[r²SCAN+rVV10] C₁₃H₁₄FeO₅ [P1̄]: electric field gradient Vzz at Fe = -7.33 ×10²¹ V/m², ηQ(Fe) = 0.56
[DFT-r2SCAN] CaSn₅ [P6/mmm]: electric field gradient Vzz at Ca = -2.06 ×10²¹ V/m², ηQ(Ca) = 0.00, Ca quadrupolar coupling magnitude = 2.03 MHz, Ca NQR frequency ν_NQR (highest line) = 0.436 MHz
[DFT-r2SCAN] V₂MoAu [P4/nmm]: electric field gradient Vzz at Mo = 3.75 ×10²¹ V/m², ηQ(Mo) = 0.00, Mo quadrupolar coupling magnitude = 1.99 MHz, Mo NQR frequency ν_NQR (highest line) = 0.598 MHz
[DFT-r2SCAN] Pd5Pt4Ga4 [I4/m]: electric field gradient Vzz at Ga = 5.66 ×10²¹ V/m², ηQ(Ga) = 0.31, Ga quadrupolar coupling magnitude = 23.4 MHz, Ga NQR frequency ν_NQR (highest line) = 11.9 MHz
[r²SCAN+rVV10] Hg₅N₄ [C2/m]: electric field gradient Vzz at N = -11.3 ×10²¹ V/m², ηQ(N) = 0.00, N quadrupolar coupling magnitude = 5.58 MHz, N NQR frequency ν_NQR (highest line) = 4.20 MHz
[r²SCAN+rVV10] Rb₃ThPu₂S₆ [C2/m]: electric field gradient Vzz at Th = 14.7 ×10²¹ V/m², ηQ(Th) = 0.14, Th quadrupolar coupling magnitude = 1103 MHz, Th NQR frequency ν_NQR (highest line) = 330 MHz
[DFT-r2SCAN] LaPtZn₂Ge [Imm2]: electric field gradient Vzz at La = -0.77 ×10²¹ V/m², ηQ(La) = 0.49, La quadrupolar coupling magnitude = 3.86 MHz, La NQR frequency ν_NQR (highest line) = 0.806 MHz, electric field gradient Vzz at Ge = 5.93 ×10²¹ V/m², ηQ(Ge) = 0.26
[DFT-r2SCAN] La₂MgIr₄As₃ [P4̄m2]: electric field gradient Vzz at La = 6.26 ×10²¹ V/m², ηQ(La) = 0.05, La quadrupolar coupling magnitude = 31.2 MHz, La NQR frequency ν_NQR (highest line) = 6.68 MHz, electric field gradient Vzz at Mg = -0.70 ×10²¹ V/m², ηQ(Mg) = 0.00
[r²SCAN+U] CsFePaO₅ [C2/c]: electric field gradient Vzz at Cs = 13.9 ×10²¹ V/m², ηQ(Cs) = 0.97, Cs quadrupolar coupling magnitude = 1.15 MHz, Cs NQR frequency ν_NQR (highest line) = 0.221 MHz, electric field gradient Vzz at Fe = 4.71 ×10²¹ V/m², ηQ(Fe) = 0.03
[DFT-r2SCAN] La₂Rh₄GaP₃ [P4̄m2]: electric field gradient Vzz at La = -3.89 ×10²¹ V/m², ηQ(La) = 0.74, La quadrupolar coupling magnitude = 19.4 MHz, La NQR frequency ν_NQR (highest line) = 3.91 MHz, electric field gradient Vzz at Ga = -6.51 ×10²¹ V/m², ηQ(Ga) = 0.00
[DFT-r2SCAN] YNiSb [P63/mmc]: electric field gradient Vzz at Y = -0.78 ×10²¹ V/m², ηQ(Y) = 0.00, electric field gradient Vzz at Ni = 2.65 ×10²¹ V/m², ηQ(Ni) = 0.00, Ni quadrupolar coupling magnitude = 10.4 MHz, Ni NQR frequency ν_NQR (highest line) = 5.18 MHz
[DFT-r2SCAN] Y₃PdIn₂Al₃ [P6̄2m]: electric field gradient Vzz at In = -13.9 ×10²¹ V/m², ηQ(In) = 0.00, In quadrupolar coupling magnitude = 259 MHz, In NQR frequency ν_NQR (highest line) = 43.1 MHz, electric field gradient Vzz at Al = -1.44 ×10²¹ V/m², ηQ(Al) = 0.35
[DFT-r2SCAN] Mg₃Pt₂Al [Fd3̄m]: electric field gradient Vzz at Mg = -2.61 ×10²¹ V/m², ηQ(Mg) = 0.39, Mg quadrupolar coupling magnitude = 12.6 MHz, Mg NQR frequency ν_NQR (highest line) = 3.66 MHz, electric field gradient Vzz at Al = -2.04 ×10²¹ V/m², ηQ(Al) = 0.00
[r²SCAN+rVV10] FrKI₂ [R3̄m]: electric field gradient Vzz at I = 0.049 ×10²¹ V/m², ηQ(I) = 0.00, I quadrupolar coupling magnitude = 0.811 MHz, I NQR frequency ν_NQR (highest line) = 0.243 MHz
[r²SCAN+rVV10] La4CuTe3 [Cmmm]: electric field gradient Vzz at Cu = -3.61 ×10²¹ V/m², ηQ(Cu) = 0.67, Cu quadrupolar coupling magnitude = 19.2 MHz, Cu NQR frequency ν_NQR (highest line) = 10.3 MHz
[r²SCAN+rVV10] Y₈ZnAs₃Te₄ [R3̄m]: electric field gradient Vzz at As = -0.89 ×10²¹ V/m², ηQ(As) = 0.62, As quadrupolar coupling magnitude = 6.68 MHz, As NQR frequency ν_NQR (highest line) = 3.55 MHz
[r²SCAN+rVV10] C26H34N8NiO6S2 [P-1]: electric field gradient Vzz at Ni = -5.48 ×10²¹ V/m², ηQ(Ni) = 0.15, Ni quadrupolar coupling magnitude = 21.4 MHz, Ni NQR frequency ν_NQR (highest line) = 10.8 MHz, electric field gradient Vzz at S = 21.3 ×10²¹ V/m², ηQ(S) = 0.05
[r²SCAN+rVV10] Tl₅AtBr₈ [I4̄]: electric field gradient Vzz at At = -366 ×10²¹ V/m², ηQ(At) = 0.00
[r²SCAN+rVV10] La₆Bi₅Te [C2/m]: electric field gradient Vzz at Te = 0.12 ×10²¹ V/m², ηQ(Te) = 0.07
[r²SCAN+rVV10] C₉H₆O₇Sr [P1̄]: electric field gradient Vzz at Sr = 6.31 ×10²¹ V/m², ηQ(Sr) = 0.17, Sr quadrupolar coupling magnitude = 46.5 MHz, Sr NQR frequency ν_NQR (highest line) = 7.74 MHz
[r²SCAN+rVV10] Fr₂UTe₄ [I4/mmm]: electric field gradient Vzz at Fr = 0.07 ×10²¹ V/m², ηQ(Fr) = 0.00
[r²SCAN+U] MnCr₃(PO₄)₆ [P1]: electric field gradient Vzz at Mn = 0.34 ×10²¹ V/m², ηQ(Mn) = 0.29, Mn quadrupolar coupling magnitude = 2.69 MHz, Mn NQR frequency ν_NQR (highest line) = 0.795 MHz
[DFT-r2SCAN] ZrTaB₄ [P6/mmm]: electric field gradient Vzz at Zr = 4.83 ×10²¹ V/m², ηQ(Zr) = 0.00, Zr quadrupolar coupling magnitude = 20.6 MHz, Zr NQR frequency ν_NQR (highest line) = 6.17 MHz, electric field gradient Vzz at Ta = 4.76 ×10²¹ V/m², ηQ(Ta) = 0.00
[DFT-r2SCAN] Cu₆VWSe₈ [F4̄3m]: electric field gradient Vzz at Cu = 5.45 ×10²¹ V/m², ηQ(Cu) = 0.22, Cu quadrupolar coupling magnitude = 29.0 MHz, Cu NQR frequency ν_NQR (highest line) = 14.6 MHz, electric field gradient Vzz at V = -6.46 ×10²¹ V/m², ηQ(V) = 0.00
[DFT-r2SCAN] YTiN2 [R-3m]: electric field gradient Vzz at Y = -4.77 ×10²¹ V/m², ηQ(Y) = 0.00, electric field gradient Vzz at Ti = -0.26 ×10²¹ V/m², ηQ(Ti) = 0.00, Ti quadrupolar coupling magnitude = 1.57 MHz, Ti NQR frequency ν_NQR (highest line) = 0.336 MHz
[r²SCAN+U] BaMo2O2(P2O7)2 [P21/c]: electric field gradient Vzz at Ba = -18.8 ×10²¹ V/m², ηQ(Ba) = 0.92, Ba quadrupolar coupling magnitude = 107 MHz, Ba NQR frequency ν_NQR (highest line) = 60.7 MHz, electric field gradient Vzz at Mo = 4.48 ×10²¹ V/m², ηQ(Mo) = 0.85
[DFT-r2SCAN] ScPd₉Ga₂ [P4/mmm]: electric field gradient Vzz at Sc = -0.02 ×10²¹ V/m², electric field gradient Vzz at Ga = -0.17 ×10²¹ V/m², ηQ(Ga) = 0.00, Ga quadrupolar coupling magnitude = 0.710 MHz, Ga NQR frequency ν_NQR (highest line) = 0.355 MHz
[r²SCAN+rVV10] RbGeIBr₂ [P2₁/m]: electric field gradient Vzz at Rb = 0.98 ×10²¹ V/m², ηQ(Rb) = 0.96, Rb quadrupolar coupling magnitude = 3.16 MHz, Rb NQR frequency ν_NQR (highest line) = 1.81 MHz, electric field gradient Vzz at Ge = -7.73 ×10²¹ V/m², ηQ(Ge) = 0.05
[r²SCAN+rVV10] Ba₂OSe [P4/nmm]: electric field gradient Vzz at O = -1.10 ×10²¹ V/m², ηQ(O) = 0.00, O quadrupolar coupling magnitude = 0.680 MHz, O NQR frequency ν_NQR (highest line) = 0.204 MHz, electric field gradient Vzz at Se = -2.30 ×10²¹ V/m², ηQ(Se) = 0.00
[DFT-r2SCAN] MnIr₂Ga₈ [C2/m]: electric field gradient Vzz at Mn = 4.84 ×10²¹ V/m², ηQ(Mn) = 0.49, Mn quadrupolar coupling magnitude = 38.6 MHz, Mn NQR frequency ν_NQR (highest line) = 11.1 MHz
[r²SCAN+rVV10] C15H10BF2N3O2 [P-1]: electric field gradient Vzz at B = 0.24 ×10²¹ V/m², ηQ(B) = 0.75, B quadrupolar coupling magnitude = 0.233 MHz, B NQR frequency ν_NQR (highest line) = 0.127 MHz
[DFT-r2SCAN] Sr3Ir3Si2 [Pnma]: electric field gradient Vzz at Si = 2.26 ×10²¹ V/m², ηQ(Si) = 0.81